Simulation summary

| Compound | Symmetry | Functional | Remark | Result |
|---|---|---|---|---|
| orthorhombic PtNiCo5Fe7 | Amm2 | EAM (force field) | - | Hill-averaged shear modulus GH 68.36 GPa; VRH-averaged elastic modulus E 183.6 GPa; maximum phonon frequency at Γ (simulation cell) 316.7 cm-1 |
| hexagonal ordered VSn0.75Ge0.25H | P-6m2 | MACE-MPA-0 (machine-learned potential) | doubtful: it relaxed to a cell whose proportions differ from the given one's by over 8% | Hill-averaged shear modulus GH 49.71 GPa; VRH-averaged elastic modulus E 129.7 GPa; C11 177.2 GPa; C12 79.33 GPa; C13 74.69 GPa; C33 181.3 GPa |
| cubic ordered Si0.875Ge0.125 | P-43m | GFN1-xTB (tight binding) | - | Hill-averaged shear modulus GH 44.73 GPa; VRH-averaged elastic modulus E 113.5 GPa; ΔE_mix vs. Fd-3m Ge and Fd-3m Si -53.65 meV atom⁻¹; Poisson's ratio (Voigt–Reuss–Hill average) 0.269; Vickers hardness (empirical model) 6.754 GPa; isotropic aggregate VP 7.515 km/s |
| Ti3Co3SiGe2 | P-6 | PET-OMat-S (machine-learned potential) | - | Hill-averaged shear modulus GH 80.13 GPa; VRH-averaged elastic modulus E 207.4 GPa; maximum phonon frequency at Γ (simulation cell) 404.9 cm-1; Poisson's ratio (Voigt–Reuss–Hill average) 0.294; isotropic aggregate VP 6.387 km/s; polycrystalline transverse sound velocity 3.449 km/s |
| cubic ordered Zn0.75Cd0.25S | P-43m | PET-OMat-S (machine-learned potential) | - | Hill-averaged shear modulus GH 29.14 GPa; VRH-averaged elastic modulus E 75.96 GPa; excess enthalpy over a mechanical mixture of F-43m CdS and F-43m ZnS 15.80 meV atom⁻¹; Poisson's ratio (Voigt–Reuss–Hill average) 0.303; isotropic aggregate VP 4.957 km/s; polycrystalline transverse sound velocity 2.635 km/s |
| rhombohedral Ga4In3P2As5 | R3m | PET-OMAD-S (machine-learned potential) | - | Hill-averaged shear modulus GH 30.90 GPa; VRH-averaged elastic modulus E 79.42 GPa; C11 107.9 GPa; C12 39.75 GPa; C13 34.02 GPa; C33 123.4 GPa |
| cubic VLi6Br2Cl6 | Fm-3m | PET-OMat-S (machine-learned potential) | - | Hill-averaged shear modulus GH 14.57 GPa; VRH-averaged elastic modulus E 36.31 GPa; C11 39.83 GPa; C12 15.90 GPa; C44 16.61 GPa; maximum phonon frequency at Γ (simulation cell) 410.2 cm-1 |
| rhombohedral BiSbSe3 | R3m | MACE-MPA-0+D3(BJ) (machine-learned potential) | - | Hill-averaged shear modulus GH 16.29 GPa; VRH-averaged elastic modulus E 42.43 GPa; C11 70.58 GPa; C12 27.46 GPa; C13 25.47 GPa; C33 39.03 GPa |